{"compound": "amorphous ternary oxide containing gallium and zinc in a mole ratio of 1 to 1", "system": "Zn atom (with a share of the trapped electrons; neighbours O at 1.95, 1.98 and 2.08 Å; nearest metal Ga at 2.37 Å; 4.7 Å from the defect) at an O vacancy holding one H (charge -1; as H on metal; the missing O was bonded to 1 Ga and 2 Zn; nearest metals Zn at 1.5 Å, Zn at 2.1 Å, Ga at 2.7 Å, Ga at 2.9 Å and Ga at 3.4 Å)", "method": "r2SCAN", "remark": "such values missed their lab check; a learned potential made the glass; metals trap two of the electrons", "quadrupole coupling C_Q of ⁶⁷Zn [MHz]": 16.7, "field-gradient asymmetry η": 0.80}